First-principles data

When Li on Al's site next to Zn on Al's site in wurtzite AlN (space group P63mc) (charge 0, spin 3/2, about Cs symmetry, nucleus: N with 3 Al at 1.86 to 1.87 Å and 1 Li at 2.02 Å, 3.29 Å from the atom with the most spin) is calculated with HSE06 hybrid DFT, the PAW-sphere p spin population of the atom is 0.129 electrons. We ran HSE06 hybrid DFT on Os on Hf's site in monoclinic HfO2 (space group P21/c) (charge +1, spin 3/2, about C1 symmetry, nucleus: O with 1 Os at 2.05 Å and 3 Hf at 2.18 to 2.33 Å, 2.05 Å from the atom with the most spin) and found that its PAW-sphere p spin population of the atom is 0.051 electrons. When fluorine incorporated on the oxygen sublattice paired with titanium incorporated on the magnesium sublattice in rocksalt MgO (charge 0, spin 3/2, about Cs symmetry, nucleus: O with 6 Mg at 2.09 to 2.14 Å, 4.58 Å from the atom with the most spin, mean of 2 alike) is calculated with HSE06 hybrid DFT, the PAW-sphere p spin population of the atom is 0.001 electrons. We ran HSE06 hybrid DFT on Al on Zr's site next to Ta on Hf's site in HfZrO4 (space group Pc) (polar orthorhombic phase, Hf and Zr in alternate (001) planes, charge +1, spin 1/2, about C1 symmetry, nucleus: O with 1 Ta at 2.04 Å and 2 Zr at 2.04 to 2.33 Å, 2.67 Å from the atom with the most spin) (remark: a lower, rearranged state exists) and found that its PAW-sphere p spin population of the atom is 0.044 electrons. When aluminum incorporated on the yttrium sublattice paired with zirconium incorporated on the yttrium sublattice in cubic Y₂O₃ (charge 0, spin 1/2, on the Y site with 6 O at a mean 2.28 Å and the Y site with 6 O at a mean 2.28 Å, about C1 symmetry, nucleus: O with 1 Al at 1.83 Å and 3 Y at 2.40 to 2.46 Å, 2.42 Å from the atom with the most spin) is calculated with HSE06 hybrid DFT, the PAW-sphere p spin population of the atom is 0.006 electrons. We ran HSE06 hybrid DFT on Ge on Al's site next to N on O's site in α-Al2O3 (space group R-3c) (charge -1, spin 1/2, about C1 symmetry, nucleus: O with 3 Al at 1.82 to 1.98 Å and 1 Ge at 1.98 Å, 1.98 Å from the atom with the most spin, mean of 2 alike) (remark: this charge is never the stable one) and found that its PAW-sphere p spin population of the atom is 0.076 electrons. We ran HSE06 hybrid DFT on aluminum incorporated on the silicon sublattice paired with lanthanum incorporated on the hafnium sublattice in hafnon (HfSiO₄) (charge -1, spin 1/2, about C1 symmetry, nucleus: O with 1 Al at 1.69 Å, 1 Hf at 2.02 Å and 1 La at 2.35 Å, 2.47 Å from the atom with the most spin) and found that its PAW-sphere p spin population of the atom is 0.100 electrons. When vanadium incorporated on the gallium sublattice in β-Ga₂O₃ (space group C2/m) (charge +1, spin 1/2, on the Ga site with 6 O at a mean 2.00 Å, about Cs symmetry, nucleus: O with 2 Ga at 1.87 to 2.01 Å and 1 V at 1.88 Å, 1.88 Å from the atom with the most spin, mean of 2 alike) is calculated with HSE06 hybrid DFT, the PAW-sphere p spin population of the atom is -0.010 electrons. When germanium incorporated on the gallium sublattice paired with lithium incorporated on the gallium sublattice in wurtzite GaN (space group P6₃mc) (charge 0, spin 1/2, about Cs symmetry, nucleus: Li with 3 N at 1.95 to 2.01 Å, part of the defect, 2.43 Å from the atom with the most spin) is calculated with HSE06 hybrid DFT, the PAW-sphere p spin population of the atom is 0.002 electrons. When Cd on Si's site in α-quartz SiO2 (space group P3221) (charge -1, spin 1/2, about C1 symmetry, nucleus: O with 2 Si at 1.60 to 1.62 Å, 2.55 Å from the atom with the most spin) is calculated with HSE06 hybrid DFT, the PAW-sphere p spin population of the atom is 0.049 electrons. We ran HSE06 hybrid DFT on B on N's site next to Si on B's site in h-BN (space group P63/mmc) (at the measured lattice, charge 0, spin 1/2, about Cs symmetry, nucleus: N with 3 B at 1.45 to 1.46 Å, 3.18 Å from the atom with the most spin) and found that its PAW-sphere p spin population of the atom is 0.011 electrons.